We ran r2SCAN+U on KVOF3 in C2/m and found that its K/μ is 1.68, its compressional wave velocity is 4.59 km/s, its shear-wave speed cs is 2.65 km/s, its vm is 2.94 km/s, its Debye characteristic temperature is 356 K and its κph,min is 0.91 W m⁻¹ K⁻¹.
We ran r2SCAN+U on RaSr2CoO5 in I4/mcm and found that its abs(m_spin) on Co (SOC) is 2.93 μB.
When Sr5Al2Si7 in C2/m is calculated with r²SCAN, the number of electrons in occupied 3p states per Al atom is 2.4, the aluminum 3p band centre (filled states only, Fermi level at zero) is -3.66 eV, the number of electrons in occupied 3p states per Si atom is 3.3 and the silicon 3p band centre (filled states only, Fermi level at zero) is -2.97 eV.
When Ba2PdZn6Ga in R-3m is calculated with r²SCAN, the partial DOS of Ba 5d states at EF per eV and Ba atom is 0.83, the partial DOS of Pd 4d states at EF per eV and Pd atom is 0.16, the partial DOS of Zn 3d states at EF per eV and Zn atom is 0.008, the partial DOS of Ga 4s states at EF per eV and Ga atom is 0.022 and the partial DOS of Ga 4p states at EF per eV and Ga atom is 0.50.
We ran r2SCAN+rVV10 on C11H11ClN2O3 in P-1 and found that its elastic stiffness constant C11 is 16.1 GPa, its elastic stiffness constant C12 is 8.4 GPa, its elastic stiffness constant C13 is 11.4 GPa, its elastic stiffness constant C22 is 36.0 GPa, its elastic stiffness constant C23 is 14.1 GPa and its elastic stiffness constant C33 is 24.9 GPa.
When CoC4O4·6H2O in P21/c is calculated with r2SCAN+U+rVV10, the hole effective mass along a direction 24° from [101] is 12 mₑ, the hole effective mass along a direction 8° from [10−1] is 26 mₑ and the hole effective mass along b is 37 mₑ.
We ran r2SCAN+U shifted to the HSE06 gap on MnSe3O9 in Cc and found that its direct-transition absorption onset at α = 1 × 10⁴ cm⁻¹ is 3.33 eV, its calculated absorption onset relative to the band gap is 0.09 eV, its direct-transition absorption onset at α = 10 × 10⁴ cm⁻¹ is 4.38 eV, its α at 589 nm (direct transitions only) is 0.00 per μm and its theoretical maximum power conversion efficiency of a 0.5 μm thick solar cell from direct absorption is 1.9 %.
When ordered In0.75Al0.25As in P-43m is calculated with r2SCAN+rVV10, the average partial charge on indium by Bader partitioning is 0.84 e, the average partial charge on aluminum by Bader partitioning is 2.05 e and the average partial charge on arsenic by Bader partitioning is -1.14 e.
We ran r²SCAN on CuAgIn in Ima2 and found that its indium electric field gradient (Vzz) is -10.0 ×10²¹ V/m², its (Vxx − Vyy)/Vzz at the In site is 0.39, its In quadrupolar coupling magnitude is 187 MHz and its highest pure quadrupole resonance frequency of indium is 30.8 MHz.
When C12H7Br2N in P21 is calculated with r2SCAN+rVV10, the distance to the convex hull is 238 meV/atom, the cohesion energy is 5.28 eV per atom and the theoretical density is 2.16 g/cc.
When VNi2Rh5 in Fmm2 is calculated with r²SCAN, the total magnetic moment per atom is 0.4 Bohr magnetons per atom.
We ran r2SCAN+rVV10 on CsSrVSe4 in P21/m and found that its shortest V–Se bond length is 2.26 angstrom, its shortest Sr–Se bond length is 3.11 angstrom and its shortest Cs–Se bond length is 3.58 angstrom.